crystal	symmetry	case	theory	remark	surface formation energy [J/m^2]	experiment
TiNiSi	F-43m, No. 216	(110)-oriented surface, t_film = 5.9 Å	GGA-PBEsol	-	2.6	-
LiMnAs	P4/nmm, No. 129	(100)-oriented surface, t_film = 7.6 Å	GGA-PBEsol	not the ground state	0.9	-
HfZrTi2N4	R-3m	(11-20) surface, 6.3 Å film	GGA-PBE	-	2.6	-
TiRu2Al	P4/mmm, No. 123	(110)-oriented surface, t_film = 6.4 Å	GGA-PBEsol	-	2.7	-
hexagonal close-packed Pb	-	(0001)-oriented surface, t_film = 14.9 Å	PET-OMat-S (machine-learned potential)	-	0.3	Pb (Fm-3m): mean surface energy 0.56 J/m² (generally measured just below melting point)
In4GaAs5	R3m, No. 160	(11-20)-oriented surface, t_film = 8.5 Å	PBE+D4	doubtful: it includes the strain energy of another functional's geometry	0.6	-
NiPt	R-3m	(10-10) surface, 3.8 Å film	PET-OMat-S (machine-learned potential)	-	1.9	-
MgCdZn2O4	Amm2	(010) surface, 12.0 Å film	PET-OMat-S (machine-learned potential)	-	2.2	-
AlN	-	(11-20)-oriented surface, t_film = 4.7 Å	MACE-MPA-0 (machine-learned potential)	-	2.2	-
Zr3CN2	P-3m1	(10-10) surface, 5.6 Å film	GGA-PBEsol	-	3.0	-
AlAs	-	(110)-oriented surface, t_film = 18.2 Å	PET-OMat-S (machine-learned potential)	-	0.7	-
GaAl2As3	I-4m2	(100) surface, 6.0 Å film	GGA-PBE	doubtful: it includes the strain energy of another functional's geometry	0.7	-
Si2CGe	Pmn2_1, No. 31	(100)-oriented surface, t_film = 10.1 Å	GGA-PBE	doubtful: it includes the strain energy of another functional's geometry	0.8	-
Cu	-	(110)-oriented surface, t_film = 14.2 Å	GGA-PBEsol	doubtful: it includes the strain energy of another functional's geometry	1.8	Cu (Fm-3m): mean surface energy 1.78 J/m²
chalcopyrite CuBS2	-	(110)-oriented surface, t_film = 3.6 Å	PET-OMAD-S (machine-learned potential)	-	0.3	-
AgCu3O2	R-3m	(0001) surface, 6.2 Å film	GGA-PBE	-	0.2	-